Calculated properties

Q: What does r2SCAN give for rhombohedral ordered Hf₀.₆Zr₀.₄N (R3̄m, No. 166) (-1% uniaxial strain parallel to [11̄00])?
A: The density of states within about 0.2 eV of the Fermi level is 0.319 states/eV per atom, the energy relative to the unstrained cell is 1.334 meV/atom and the uniaxial stress, positive in tension is -3.642 GPa.

Task: estimate the rSCAN result for trigonal PbSi₃C₂Ge₂ (P3m1, No. 156) (at p = 6 GPa).
Answer: density of states within about 0.2 eV of the Fermi level 0.162 states/eV per atom